r2SCAN+rVV10 predicts that tetragonal La₂SnO₂ (I4/mmm, tetragonal) has a formation energy from the elements of -2.78 eV atom⁻¹. r2SCAN meta-GGA gives BeSnAsP (Cc) a formation energy from the elements of -0.27 eV atom⁻¹. r2SCAN+rVV10 gives Rb2PtS2 (Immm) a formation energy from the elements of -1.11 eV atom⁻¹. HSE06 hybrid DFT predicts that monoclinic BaAgBiSe₃ (P2₁/c, monoclinic) has a formation energy from the elements of -1.00 eV atom⁻¹. r2SCAN+rVV10 predicts that tetragonal LiTlS (P4/nmm, tetragonal) has a formation energy from the elements of -0.94 eV atom⁻¹. r2SCAN+U predicts that orthorhombic Y₂MoO₅ (Pnma, orthorhombic) has a formation energy from the elements of -3.24 eV atom⁻¹. r2SCAN meta-GGA predicts that trigonal Sc₂TeO₆ (P321, trigonal) has a formation energy from the elements of -2.70 eV atom⁻¹. HSE06 hybrid DFT predicts that cubic Ca₃BiP (Pm3̄m, cubic) has a formation energy from the elements of -1.08 eV atom⁻¹. r2SCAN meta-GGA gives orthorhombic Y₂MgIr₂ (Immm, orthorhombic) a formation energy from the elements of -0.80 eV atom⁻¹. r2SCAN meta-GGA gives triclinic In₅SnSb₃Te (P1, triclinic) a formation energy from the elements of -0.24 eV atom⁻¹. rev-vdW-DF2 predicts that rhombohedral Sb₂S₃ (R3̄m, rhombohedral) has a formation energy from the elements of -0.27 eV atom⁻¹. Measurements on Sb2S3 (amorphous, orange) find a formation enthalpy of -147.3 kJ/mol (298 K). r2SCAN meta-GGA gives Sr2Au3In4 (P-62m) a formation energy from the elements of -0.65 eV atom⁻¹. r2SCAN meta-GGA predicts that rhombohedral ZnSnF₆ (R3̄, rhombohedral) has a formation energy from the elements of -2.69 eV atom⁻¹. r2SCAN+rVV10 gives rhombohedral CrSiSe₃ (R3̄, rhombohedral) a formation energy from the elements of -0.67 eV atom⁻¹. HSE06 hybrid DFT predicts that La2SiP (Cmcm) has a formation energy from the elements of -1.31 eV atom⁻¹. r2SCAN meta-GGA predicts that orthorhombic La₂Rh (Pnma, orthorhombic) has a formation energy from the elements of -0.61 eV atom⁻¹.